SCAN+rVV10 gives Ta2CrS6 in No. 162 a density of electronic states g(E) within roughly 0.4 eV on either side of the Fermi level of 0.312 states/eV per atom, a near-EF spin polarization of -54.47 %, a maximum spin magnetic moment on a single atom of 2.642 μ_B and a ΔE_mix vs. P-3m1 TaS2 and P-3m1 CrS2 of -169.0 meV atom⁻¹.
PET-MAD-S 1.6 (machine-learned potential) predicts that Ba3SrAu4Sn4 in C2/m has a formation energy of -0.80 eV/atom.
r²SCAN predicts that ilmenite-type ZnGeO3 in R-3 has a harmonic average of the effective mass of holes over crystal directions of 2.030 m0.
HSEsol predicts that a (001) film of NiCu3 (about 13 Å thick ({10-10} on the underlying hexagonal axes), with In for the outermost Cu) has a computed band-gap energy of 0.00 eV.
PBEsol predicts that the (110) surface of TaNbCrRu in No. 99 (10.9 Å thick film) has an E_surf of 2.99 J/m^2.
AM05 predicts that Fe substituting for Ru in Ta3Ru in Pm-3n (1 in 8) has a density of electronic states g(E) within roughly 0.4 eV on either side of the Fermi level of 0.655 states/eV per atom.
r2SCAN+D3(BJ)-ATM+SOC gives an arsenic-for-selenium substitution (As_{Se}) (site 9 of 10) in TaTi2Sn2Se10 in No. 156 (1 out of 30) a density of electronic states g(E) within roughly 0.4 eV on either side of the Fermi level of 0.347 states/eV per atom.
PET-OMat-S (machine-learned potential) predicts that a gold-for-zinc substitution (Au_{Zn}) in Mg2Cu3Zn in No. 194 (1 out of 6) has an energy of substitution of -0.17 eV.
PBEsol gives a chlorine-for-selenium substitution (Cl_{Se}) in NpOSe in No. 129 (1 out of 8) an a of 3.832 Å, a lattice parameter c of 6.849 Å, a ⟨dNN⟩ (dopant site, 13-fold coordination) of 3.119 Å and a relative change in volume per atom of 0.328 %.
SevenNet-0 (machine-learned potential) predicts that Ba4Zn2As2BiSb in Pm has a volume per atom of 37.0 A^3/atom.
PBEsol gives Ga substituting for Sn (site 2 of 2) in MgSn4Se5 in C2/m (1 in 12) an energy of substitution of 0.38 eV.
r²SCAN predicts that Sc5GeS5 in C2/m has a volume per atom of 19.9 A^3/atom.
r²SCAN predicts that HfCoNiGa in No. 216 has an a of 6.043 Å, a crystal density of 11.01 g cm⁻³, a nearest-neighbor distance averaged over all atoms of 2.617 Å and a shortest interatomic distance of 2.617 Å.
HSE12s predicts that a neutral tantalum-on-niobium antisite (Ta_{Nb}) (site 4 of 5) in TaNb14Rh in No. 123 (32-site supercell) has a density of electronic states g(E) within roughly 0.4 eV on either side of the Fermi level of 1.002 states/eV per atom.
HSE06 gives As substituting for Sn in AuCu5Sn6 in R-3 (1 in 12) a density of electronic states g(E) within roughly 0.4 eV on either side of the Fermi level of 0.298 states/eV per atom.
PBEsol predicts that Sn substituting for Ge (6-fold site) in Al6Ge5 in R-3c (1 in 20) has an energy of substitution of 0.36 eV.
r²SCAN gives a chlorine-for-oxygen substitution (Cl_{O}) (site 3 of 3) in Y2V2O7 in No. 12 (1 out of 21) an a of 6.880 Å, a unit-cell edge length b of 9.205 Å, a lattice parameter c of 5.172 Å, a ⟨dNN⟩ at the dopant site of 2.460 Å and a relative change in volume per atom of 1.637 %.
PBEsol predicts that Co2NiAl3 in No. 156 has a C13 of 86.44 GPa, a C33 of 305.5 GPa, a C44 of 55.11 GPa, a maximum spin magnetic moment on a single atom of 1.290 μ_B, a Poisson's ratio from the Hill-averaged bulk and shear moduli of 0.309 and a polycrystalline longitudinal elastic wave velocity vl of 6.344 km s⁻¹.
PBEsol gives LaThPt4Si4 in No. 12 a density of electronic states g(E) within roughly 0.4 eV on either side of the Fermi level of 0.578 states/eV per atom.
PET-OMat-S (machine-learned potential) predicts that a gallium-for-silicon substitution (Ga_{Si}) (site 3 of 4) in SnSi2N4 in No. 6 (1 out of 8) has an energy of substitution of 3.34 eV.
r²SCAN predicts that the (10-10) surface of Ti3Ir2Ge3 in P-62m (12.2 Å film) has a nearest-neighbor distance averaged over all atoms of 2.565 Å, a film thickness (nucleus to nucleus) of 10.12 Å and a shortest interatomic distance of 2.507 Å.
OFR2 predicts that a neutral missing oxygen atom (v_{O}) (site 2 of 3) in NbTi3O8 in No. 71 (vs. pure elements, 36 atoms/cell) (remark: doubtful: it includes the strain energy of another functional's geometry) has an energy of formation of 5.64 eV.
LDA gives an antimony-for-phosphorus substitution (Sb_{P}) (site 2 of 5) in a sheet of AsP5 (1 out of 25) (remark: doubtful) an ionisation energy of 5.18 eV.
TM predicts that Sn substituting for Ge in BaMg2AgGe in I4mm (1 in 5) has a density of electronic states g(E) within roughly 0.4 eV on either side of the Fermi level of 0.466 states/eV per atom.